rubidium lithium yttrium chloride RbLi2YCl6 in R-3, Y_i^{0} center, 40-atom supercell, elemental reference states
functional: optPBE-vdW
remark: doubtful: it includes the strain energy of another functional's geometry
ΔE<sub>f</sub>: 2.15 eV

Bi4TeSeS in P21/m
functional: rev-vdW-DF2
heat of formation: -0.26 eV per atom

MgScNO in P4/mmm, Y dopant on a Sc site, 1 of 8 replaced
functional: SCAN
remark: doubtful: it includes the strain energy of another functional's geometry
ΔE<sub>sub</sub>: 1.08 eV

Hf<sub>2</sub>Sn<sub>2</sub>S<sub>7</sub>Se in Pm, neutral Se-on-Sn antisite defect (next to 6 S), relative to the pure elements, supercell of 24 atoms
functional: r²SCAN+D3(BJ)
ΔE<sub>f</sub>: 2.38 eV

La<sub>3</sub>PtCu in C2/m
functional: GGA-PBEsol
B<sub>0</sub>: 47 GPa

SrPS<sub>3</sub> in P2<sub>1</sub>/c, Sb dopant on a S site (site 1 of 3), 1 of 24 replaced
functional: r²SCAN+D4
calculated maximum gap around the Fermi energy: 1.552 eV
calculated gap between the highest occupied and lowest unoccupied levels: 0.737 eV

CsPbTlBr6 in P312, (11-20) surface, 3.8 Å film
functional: PBEsol+D3(BJ)
ionization energy: 6.34 eV

Sr<sub>2</sub>Sb<sub>2</sub>Te in I4/mmm, (101) surface, 16.6 Å thick
functional: MS0
calculated electronic band gap: 0.00 eV